Computed values

Compound; Case; Method; Remark; Energy relative to AbC AbbA stacking [meV per unit cell]; Vertical distance between the nearest atomic planes of adjacent layers [Å]; Change in electrostatic potential from the bottom vacuum to the top vacuum [mV]
bilayer of GaSe-type GaInSe2 (Se-In-Ga-Se from the bottom) on SnSe2 in AbC CaaC stacking; sites lettered from the bottom, anions in capitals, strained to a common lattice; LDA; not checked against measurements; 82.91; 3.692; 256.2